Q: What does DFT (LDA) give for the (001) surface plane of Ca3VN3 [#63] (10.0 Å film)?
A: The ionization potential is 2.4 eV.

Q: What does TASK give for the (010) surface of KH2N [P21212] (10.5 Å film)?
A: The ionization potential is 2.9 eV.

Q: What does PBEsol+D3(BJ) give for a sheet of Sb6SeTe8 [C2/m] (2 layers)?
A: The ionization potential is 4.8 eV.

Q: What does DFT-PBEsol give for the (010) surface plane of BaMgF4 [#63] (14.4 Å film)?
A: The ionization potential is 8.3 eV.

Task: estimate the DFT-r2SCAN result for the (110) surface of Tl2S2Te [Cmc21] (11.9 Å film).
Answer: ionization potential 4.6 eV

Task: estimate the PBEsol+D3(BJ) result for a (11-20)-oriented film of Rb4BeP2 (about 9 Å thick (on the ordered crystal's own axes), with Sn for the outermost Be).
Answer: ionization potential 2.7 eV

Q: What does DFT (LDA) give for a nanosheet of Sb2SeTe2 [#2] (1 layer)?
A: The ionization potential is 5.3 eV.

Q: What does DFT (LDA) give for the (010) surface plane of PbSn5Te6 [#12] (13.4 Å film)?
A: The ionization potential is 4.8 eV.